Task: estimate the LAK result for a neutral vacant Cu site (site 1 of 2) in ordered Mg0.75Cd0.25Cu2 [P-4m2] (24-atom cell, from the pure elements) (remark: doubtful: it includes the strain energy of another functional's geometry).
Answer: formation energy E_f 0.80 eV

Task: estimate the r²SCAN+rVV10 result for MnCl2 [C2/m].
Answer: theoretical widest DOS gap near the Fermi level E_F 3.127 eV and theoretical HOMO-LUMO energy gap ΔE_HL 3.127 eV

Q: What does DFT (PBEsol) give for Cs3Sn2PbI9 [P-3m1]?
A: The formation energy per atom is -1.14 eV atom⁻¹.

Q: What does DFT (r2SCAN) give for a neutral H interstitial in wurtzite AlN [P63mc] (48-atom cell)?
A: The maximum change in position of a host atom is 0.039 Å.